Relaxed structures from a DFT study of Mn on B's site at the P core of the 30° Shockley partial in BP (F-43m)

They can include metastable forms and reference structures, such as a clean host or a free molecule. Learned potentials proposed many of the starting structures, and made any amorphous part.

The defect in the dipole's cell (B287MnP288, charge -3, net moment 3 μB), relaxed in r2SCAN:
576
Lattice="17.1489 -15.7539 0.7958 16.2748 15.7539 -0.6512 0 0 12.8304" pbc="T T T"
P 10.001 7.531 -0.26
B 11.873 8.186 -0.164
B 22.992 8.187 -0.184
B 13.792 2.928 -0.075
P 13.759 4.898 -0.119
P 19.333 4.909 -0.085
B 15.616 5.554 -0.09
B 21.17 5.571 -0.122
P 15.603 7.52 -0.097
P 21.154 7.524 -0.127
B 17.456 8.173 -0.087
P 17.463 10.137 -0.059
P 11.891 10.162 -0.139
B 13.765 10.805 -0.074
B 19.311 10.787 -0.07
P 17.542 2.287 -0.026
B 19.375 2.949 -0.045
P 13.81 12.772 -0.006
P 19.331 12.752 -0.008
B 15.679 13.429 0.025
P 10.247 -0.442 0.072
B 21.469 -2.278 0.206
B 10.371 -2.385 0.257
B 8.577 -5.041 0.401
B 25.289 -4.862 0.443
P 8.569 -3.13 0.42
P 25.292 -2.859 0.404
P 6.715 -5.633 0.487
B 4.886 -2.348 0.613
B 27.209 -2.252 0.73
P 4.87 -0.347 0.784
B 3.104 0.333 0.834
P 32.942 -0.337 0.942
B 31.134 0.334 0.979
P 3.347 2.308 0.972
B 5.254 2.948 1.04
P 27.366 -0.282 1.093
P 5.3 4.919 1.103
B 27.6 3.023 1.234
B 7.183 5.56 1.24
P 27.621 4.964 1.264
B 9.067 8.211 1.311
P 9.127 2.203 1.375
P 25.768 2.397 1.415
P 10.952 4.885 1.4
B 23.935 5.607 1.379
P 23.926 7.546 1.389
B 10.985 2.909 1.454
B 22.14 2.968 1.504
P 16.556 4.903 1.523
P 22.105 4.927 1.469
B 12.816 5.553 1.466
B 18.401 5.559 1.519
P 12.809 7.525 1.456
P 18.384 7.519 1.513
B 14.672 8.178 1.503
B 20.229 8.172 1.49
P 14.686 10.146 1.531
P 20.23 10.127 1.514
B 14.855 0.315 1.649
B 20.405 0.334 1.635
P 14.753 2.28 1.555
P 20.316 2.298 1.559
B 16.598 2.94 1.563
B 16.546 10.799 1.555
P 16.583 12.765 1.619
B 18.433 13.425 1.621
P 13.024 -0.348 1.658
P 18.576 -0.329 1.662
P 24.076 -0.272 1.665
B 9.359 0.248 1.686
P 14.963 -13.436 1.759
B 16.818 -12.773 1.755
P 16.867 -10.809 1.809
B 18.728 -10.155 1.826
P 18.746 -8.188 1.846
B 15.038 -7.533 1.843
P 15.023 -5.572 1.828
B 16.868 -4.915 1.816
P 11.296 -3.008 1.843
P 16.824 -2.952 1.766
B 13.115 -2.315 1.771
B 18.667 -2.293 1.764
P 7.615 -0.573 1.761
B 13.189 -10.143 1.857
P 13.194 -8.19 1.874
B 20.608 -7.533 1.885
P 20.602 -5.563 1.866
B 11.332 -4.96 1.889
B 22.462 -4.897 1.923
P 22.43 -2.926 1.857
B 24.282 -2.23 1.918
P 24.348 -8.208 2.02
B 9.506 -7.58 1.973
P 9.501 -5.647 1.982
B 7.646 -2.476 2.032
B 25.762 0.537 1.988
P 26.231 -5.551 2.09
B 5.794 -4.984 2.118
B 28.114 -4.921 2.25
P 5.801 -3.038 2.165
P 28.152 -2.949 2.322
B 5.949 0.284 2.341
B 30.052 -2.314 2.402
P 2.219 -0.339 2.411
B 0.414 0.33 2.441
P 30.237 -0.335 2.57
B 28.461 0.337 2.643
P 6.203 2.248 2.636
P 28.512 2.331 2.783
B 8.133 2.854 2.902
P 8.128 4.861 2.879
B 26.7 5.618 2.892
P 10.002 7.534 2.948
B 24.839 3.118 2.982
P 24.841 5.018 2.98
B 10.002 5.543 2.971
B 11.874 8.187 3.045
B 23.003 8.182 3.023
P 11.959 2.267 3.105
P 23.056 2.337 3.113
B 13.809 2.937 3.137
P 13.765 4.903 3.09
P 19.338 4.91 3.122
B 15.62 5.559 3.117
B 21.177 5.572 3.084
P 15.607 7.524 3.11
P 21.16 7.527 3.08
B 17.461 8.179 3.12
P 17.471 10.143 3.147
P 11.89 10.165 3.072
B 13.764 10.807 3.138
B 19.322 10.798 3.135
B 12.098 0.302 3.249
B 23.091 0.358 3.214
P 17.546 2.288 3.179
B 19.381 2.948 3.161
P 13.807 12.774 3.208
P 19.357 12.764 3.192
B 15.678 13.43 3.241
P 10.283 -0.368 3.301
P 15.801 -0.333 3.268
P 21.306 -0.313 3.273
B 17.636 0.324 3.256
P 17.718 -13.44 3.35
B 14.072 -12.765 3.391
B 19.592 -12.777 3.377
P 14.103 -10.805 3.441
P 19.648 -10.812 3.432
B 15.952 -10.151 3.423
P 15.964 -8.188 3.442
B 17.816 -7.533 3.445
P 17.804 -5.569 3.429
B 14.092 -4.922 3.432
B 19.656 -4.912 3.449
P 14.048 -2.959 3.382
P 19.614 -2.948 3.393
B 10.362 -2.342 3.437
B 15.884 -2.298 3.357
B 21.458 -2.276 3.415
B 21.524 -10.167 3.49
P 21.545 -8.191 3.506
B 12.271 -7.543 3.492
P 12.256 -5.592 3.482
P 10.428 -8.198 3.562
B 23.415 -7.532 3.59
P 23.419 -5.546 3.561
B 8.579 -5.002 3.599
B 25.293 -4.868 3.647
P 8.561 -3.067 3.609
P 25.303 -2.872 3.605
P 6.726 -5.624 3.693
B 4.929 -2.337 3.811
B 27.232 -2.265 3.92
B 25.796 0.533 3.876
P 5.024 -0.349 3.954
B 3.199 0.32 3.999
P 27.472 -0.297 4.193
P 32.932 -0.337 4.181
B 31.115 0.332 4.22
P 3.371 2.299 4.169
B 5.277 2.934 4.242
P 5.31 4.911 4.303
B 27.613 3.029 4.412
B 7.192 5.549 4.441
P 25.792 2.391 4.48
P 27.625 4.966 4.463
B 9.068 8.214 4.519
P 9.138 2.228 4.6
P 10.96 4.895 4.61
B 23.934 5.617 4.615
P 23.926 7.559 4.619
B 10.997 2.923 4.668
B 22.137 2.973 4.722
P 16.56 4.907 4.73
P 22.105 4.932 4.685
B 12.823 5.559 4.675
B 18.406 5.564 4.725
P 12.814 7.529 4.663
P 18.389 7.525 4.719
B 14.678 8.181 4.71
B 20.234 8.181 4.696
P 14.693 10.148 4.738
P 20.24 10.137 4.72
P 24.178 -0.267 4.761
P 14.763 2.286 4.765
P 20.314 2.3 4.774
B 16.606 2.944 4.771
B 16.556 10.802 4.761
P 16.601 12.768 4.824
B 18.461 13.428 4.824
P 7.626 -0.523 4.918
P 13.032 -0.34 4.878
P 18.574 -0.328 4.88
B 9.354 0.283 4.87
B 14.863 0.32 4.857
B 20.394 0.335 4.861
P 14.959 -13.436 4.977
B 16.817 -12.774 4.97
P 16.866 -10.809 5.02
B 18.727 -10.154 5.036
B 15.04 -7.533 5.049
P 15.024 -5.573 5.034
B 16.869 -4.916 5.023
P 11.285 -2.975 5.044
P 16.825 -2.953 4.972
B 13.114 -2.306 4.979
B 18.666 -2.293 4.973
B 13.192 -10.144 5.061
P 13.197 -8.194 5.079
P 18.746 -8.186 5.054
B 20.609 -7.531 5.092
P 20.604 -5.559 5.072
B 11.325 -4.938 5.089
B 22.466 -4.888 5.126
P 22.44 -2.915 5.059
B 24.304 -2.222 5.108
P 24.351 -8.211 5.222
B 9.5 -7.553 5.187
P 9.49 -5.607 5.196
B 7.653 -2.408 5.229
P 26.229 -5.548 5.299
B 5.805 -4.967 5.325
P 5.825 -3.02 5.37
B 28.109 -4.916 5.462
P 28.142 -2.939 5.538
B 30.037 -2.308 5.616
P 2.301 -0.339 5.601
B 0.478 0.328 5.638
B 6.015 0.296 5.585
P 30.15 -0.324 5.805
B 28.308 0.361 5.88
P 6.217 2.257 5.851
P 28.467 2.337 5.994
B 8.139 2.876 6.119
P 8.131 4.876 6.087
B 26.706 5.607 6.095
B 24.9 2.966 6.18
P 24.873 4.938 6.181
B 10.006 5.552 6.179
P 10.005 7.539 6.155
B 23 8.21 6.232
P 11.967 2.275 6.317
P 23.081 2.318 6.314
B 13.817 2.942 6.346
P 13.771 4.908 6.299
P 19.338 4.916 6.33
B 15.625 5.563 6.325
B 21.175 5.581 6.293
P 15.611 7.528 6.318
P 21.161 7.538 6.289
B 11.877 8.19 6.251
B 17.465 8.183 6.328
P 11.894 10.166 6.276
B 13.769 10.808 6.341
B 19.331 10.803 6.345
B 23.225 0.362 6.396
P 17.548 2.291 6.388
B 19.38 2.954 6.369
P 17.478 10.147 6.356
P 13.815 12.775 6.408
P 19.372 12.769 6.404
B 15.688 13.431 6.439
P 10.259 -0.347 6.479
P 15.819 -0.332 6.468
P 21.376 -0.315 6.462
B 12.097 0.311 6.467
B 17.638 0.325 6.458
P 17.737 -13.44 6.553
B 14.05 -12.77 6.602
B 19.609 -12.781 6.578
P 14.095 -10.808 6.65
P 19.655 -10.815 6.636
B 15.948 -10.152 6.631
P 15.962 -8.188 6.649
P 17.805 -5.567 6.636
B 14.093 -4.924 6.635
P 14.052 -2.961 6.586
P 19.619 -2.944 6.599
B 10.361 -2.321 6.647
B 15.888 -2.298 6.561
B 21.469 -2.277 6.62
B 21.529 -10.168 6.691
P 21.546 -8.19 6.709
B 12.271 -7.547 6.69
B 17.816 -7.532 6.652
P 12.256 -5.595 6.677
B 19.659 -4.91 6.656
P 10.425 -8.199 6.765
B 23.414 -7.525 6.79
P 23.416 -5.541 6.763
B 8.569 -4.947 6.825
P 8.546 -2.99 6.838
P 25.291 -2.857 6.818
P 6.727 -5.599 6.907
B 25.288 -4.86 6.856
B 4.951 -2.332 7.026
B 27.207 -2.251 7.144
P 5.088 -0.352 7.187
B 3.251 0.32 7.223
P 32.958 -0.335 7.357
B 31.144 0.334 7.395
P 3.381 2.304 7.378
B 5.276 2.948 7.449
P 27.362 -0.282 7.508
P 5.311 4.923 7.509
B 27.599 3.024 7.648
B 7.184 5.587 7.635
P 27.62 4.965 7.677
B 9.069 8.22 7.723
P 9.132 2.252 7.804
P 25.767 2.397 7.829
P 10.962 4.903 7.818
B 23.935 5.616 7.794
P 23.927 7.558 7.804
B 10.998 2.932 7.871
B 22.141 2.971 7.919
P 16.563 4.91 7.939
P 22.107 4.932 7.883
B 12.825 5.564 7.882
B 18.407 5.566 7.934
P 12.815 7.534 7.871
P 18.391 7.527 7.928
B 14.678 8.184 7.917
B 20.236 8.185 7.906
P 20.243 10.143 7.932
P 14.692 10.152 7.945
B 9.344 0.303 8.042
B 14.899 0.321 8.046
B 20.407 0.336 8.05
P 14.77 2.287 7.972
P 20.317 2.3 7.975
B 16.61 2.947 7.979
B 16.554 10.804 7.968
P 16.597 12.77 8.029
B 18.455 13.429 8.029
P 13.091 -0.338 8.059
P 18.578 -0.328 8.075
P 24.074 -0.272 8.08
P 14.967 -13.435 8.175
B 16.823 -12.773 8.168
P 16.869 -10.809 8.223
B 18.731 -10.155 8.24
P 15.024 -5.572 8.241
B 16.869 -4.915 8.23
P 11.302 -3 8.235
P 16.826 -2.951 8.179
B 13.126 -2.308 8.181
B 18.668 -2.293 8.178
B 13.188 -10.142 8.271
P 13.194 -8.189 8.286
P 18.747 -8.188 8.26
B 15.039 -7.532 8.256
B 20.609 -7.534 8.298
P 20.602 -5.563 8.28
B 11.336 -4.953 8.28
B 22.462 -4.897 8.336
P 22.429 -2.925 8.272
B 24.281 -2.23 8.333
P 24.348 -8.192 8.419
B 9.5 -7.55 8.387
P 9.492 -5.602 8.397
B 25.76 0.538 8.403
P 26.232 -5.546 8.503
B 5.811 -4.957 8.54
B 7.664 -2.362 8.514
P 5.836 -3.005 8.598
B 28.116 -4.918 8.664
P 28.153 -2.947 8.735
B 30.054 -2.313 8.814
P 2.282 -0.337 8.802
B 0.455 0.329 8.839
B 6.013 0.31 8.835
P 7.786 -0.455 8.965
P 30.238 -0.333 8.981
B 28.461 0.338 9.055
P 6.207 2.282 9.063
P 28.512 2.331 9.195
B 8.118 2.967 9.289
P 8.116 4.921 9.266
B 26.7 5.62 9.301
B 24.839 3.119 9.395
P 24.841 5.019 9.392
B 10.003 5.564 9.382
P 10.006 7.546 9.362
B 23.005 8.187 9.439
P 10.458 -0.398 9.549
P 11.969 2.274 9.518
P 23.056 2.337 9.528
P 13.77 4.91 9.506
P 19.339 4.911 9.537
B 15.623 5.563 9.532
B 21.178 5.574 9.5
P 15.609 7.527 9.525
P 21.161 7.529 9.496
B 11.877 8.196 9.46
B 17.461 8.18 9.535
P 11.892 10.17 9.486
B 12.203 0.314 9.63
B 23.089 0.357 9.63
P 17.548 2.289 9.597
B 13.814 2.945 9.551
B 19.383 2.949 9.577
P 17.471 10.144 9.562
B 13.766 10.81 9.551
B 19.32 10.797 9.552
P 13.81 12.777 9.62
P 19.355 12.762 9.611
B 15.681 13.431 9.649
P 15.811 -0.333 9.683
P 21.304 -0.314 9.69
B 17.642 0.325 9.672
P 17.73 -13.44 9.758
B 14.072 -12.763 9.804
B 19.604 -12.78 9.783
P 19.654 -10.814 9.843
B 15.953 -10.149 9.837
P 17.804 -5.568 9.844
B 14.095 -4.922 9.844
P 14.053 -2.96 9.794
P 19.613 -2.948 9.808
B 10.402 -2.355 9.835
B 15.888 -2.299 9.77
B 21.458 -2.277 9.831
P 14.103 -10.803 9.855
B 21.528 -10.166 9.9
P 15.964 -8.187 9.856
P 21.546 -8.19 9.918
B 12.271 -7.538 9.901
B 17.816 -7.533 9.859
P 12.257 -5.586 9.886
B 19.656 -4.912 9.864
P 10.428 -8.195 9.967
B 23.416 -7.532 10.002
P 23.419 -5.546 9.974
B 8.578 -4.972 10.043
P 25.304 -2.871 10.02
P 6.728 -5.617 10.115
B 25.294 -4.867 10.062
P 8.567 -3.02 10.07
B 4.924 -2.34 10.235
B 27.232 -2.264 10.334
B 25.796 0.533 10.29
P 5.01 -0.353 10.387
B 3.2 0.323 10.426
P 27.472 -0.296 10.606
P 32.939 -0.335 10.579
B 31.119 0.333 10.622
P 3.368 2.305 10.585
B 5.264 2.953 10.659
P 5.306 4.922 10.721
B 27.614 3.029 10.824
P 9.065 2.354 10.925
P 25.792 2.391 10.893
P 27.626 4.967 10.874
B 7.186 5.56 10.856
B 9.067 8.215 10.935
Mn 8.992 0.094 11.031
P 10.959 4.898 11.02
B 23.934 5.611 11.028
P 23.926 7.551 11.031
B 10.97 2.929 11.062
B 22.136 2.971 11.137
P 16.557 4.903 11.145
P 22.104 4.929 11.1
B 12.82 5.565 11.088
B 18.401 5.558 11.141
P 12.814 7.532 11.078
P 18.382 7.516 11.135
B 14.676 8.182 11.124
B 20.224 8.167 11.112
P 20.222 10.118 11.138
P 24.178 -0.267 11.176
P 14.759 2.282 11.18
P 20.313 2.299 11.191
B 16.602 2.941 11.187
P 14.69 10.148 11.152
B 16.55 10.8 11.175
P 16.59 12.765 11.237
B 18.441 13.425 11.238
P 13.045 -0.347 11.288
P 18.569 -0.329 11.301
B 14.869 0.316 11.276
B 20.39 0.334 11.281
P 14.961 -13.435 11.387
B 16.819 -12.773 11.379
P 16.867 -10.809 11.432
B 18.729 -10.154 11.448
P 15.023 -5.572 11.45
B 16.868 -4.915 11.438
P 16.824 -2.952 11.389
B 13.124 -2.312 11.394
B 18.665 -2.294 11.39
B 13.191 -10.14 11.475
P 13.195 -8.188 11.493
P 18.747 -8.187 11.468
B 15.039 -7.532 11.464
B 20.61 -7.532 11.507
P 20.604 -5.56 11.487
B 11.333 -4.947 11.502
B 22.467 -4.893 11.543
P 11.3 -2.988 11.457
P 22.44 -2.917 11.476
B 24.305 -2.223 11.524
P 24.35 -8.207 11.64
B 9.506 -7.572 11.595
P 9.502 -5.636 11.602
P 26.229 -5.547 11.715
B 5.78 -4.997 11.743
P 5.781 -3.06 11.805
B 7.594 -2.455 11.752
B 28.109 -4.915 11.877
P 28.143 -2.939 11.953
B 30.038 -2.308 12.029
P 2.253 -0.339 12.01
B 0.448 0.33 12.043
B 5.787 0.302 12.066
P 30.152 -0.324 12.214
P 7.422 -0.592 12.321
B 28.31 0.361 12.291
P 6.167 2.257 12.277
P 28.467 2.338 12.407
B 8.107 2.869 12.514
P 8.113 4.868 12.512
B 26.709 5.599 12.509
B 24.901 2.963 12.595
P 24.874 4.934 12.595
B 9.996 5.54 12.593
P 11.933 2.251 12.714
P 23.081 2.316 12.729
B 23.225 0.361 12.812
P 15.801 -0.335 12.896
P 21.376 -0.316 12.878
B 12.066 0.281 12.862
B 17.626 0.323 12.883
P 17.728 -13.439 12.966
B 14.051 -12.77 13.014
B 19.598 -12.778 12.992
B 15.948 -10.152 13.045
P 14.051 -2.962 13.004
P 19.618 -2.945 13.015
B 15.885 -2.3 12.98
P 14.095 -10.806 13.064
P 19.652 -10.812 13.052
B 21.525 -10.165 13.11
P 15.962 -8.188 13.064
P 21.545 -8.19 13.127
B 12.271 -7.546 13.111
B 17.816 -7.533 13.067
P 12.256 -5.591 13.1
P 17.804 -5.568 13.052
B 14.093 -4.924 13.054
B 19.658 -4.911 13.071
P 10.429 -8.212 13.177
B 23.415 -7.533 13.213
P 23.418 -5.546 13.184
